Simulation summary

formula, space group, case, functional, calculated energy gap [eV]
ordered Zn0.75Hg0.25Se, Fmm2, Amm2 site ordering, PBE0, 2.25
TaNbNi, Fmmm, -, r2SCAN-L, 0.00